Calculated properties

When the reaction OH(surface) + HCl(g) → Cl(surface) + H2O(g) on Si(111), with one OH on each top Si atom, after replacing 7.8 OH per nm² by Cl (1.15 nm² cell) is calculated with HSE06//r²SCAN+rVV10 (remark: r2SCAN+rVV10 missed its lab check on metals), the mean energy change of the reaction on going from zero to this coverage is -0.11 eV and the average reaction energy from 5.2 per nm² to this coverage is -0.07 eV.
When the reaction OH(surface) + HF(g) → F(surface) + H2O(g) on α-quartz SiO2(10-10) with 7.6 vicinal silanols per nm², after replacing 0.8 OH per nm² by F (1.31 nm² cell) is calculated with HSE06//r²SCAN+rVV10 (remark: not checked against measurements), the mean energy change of the reaction on going from zero to this coverage is -0.17 eV.
We ran r²SCAN+rVV10 on the reaction HBr(g) → HBr(surface, split or whole) on (-111) surface of monoclinic ZrO2, bare at first, then loaded with 6.8 HBr per nm² (surface area of 1.33 nm² per cell) (remark: not checked against measurements; a rebuilt layer, which a real surface needn't reach) and found that its average reaction energy from 5.3 per nm² to this coverage is -0.49 eV.
When the reaction H2O(g) → O(surface) + H2(g) on diamond(111), with one H on each top C atom, after adsorbing 1.1 O per nm² (surface area of 0.88 nm² per cell) is calculated with r²SCAN+rVV10 (remark: this method missed its lab check on metals), the mean energy change of the reaction on going from zero to this coverage is 0.83 eV.